First-principles data

Within ωB97X-D3(BJ), gaseous Ta(NtBu)(NEt2)3 (name: (tert-butylimido)tris(diethylamido)tantalum (TBTDET)) is found to have a shortest Ta–N bond length (central atom to ligand) of 1.772 Å, a largest Ta–N separation between centre and ligand of 2.012 Å, a smallest N–Ta–N bond angle of 107 degrees and a max. bond angle N-Ta-N of 111 degrees. tantalum nitride (space group P-6m2, #187) (WC-type, uniaxial tension along [0001], other stress components relaxed) was studied in r2SCAN (remark: past the first instability in r2SCAN), where its shortest Ta–N bond length at peak stress among bonds present in the unstrained crystal equals 2.53 Å and its length of the longest original Ta–N bond at the stress maximum equals 2.53 Å.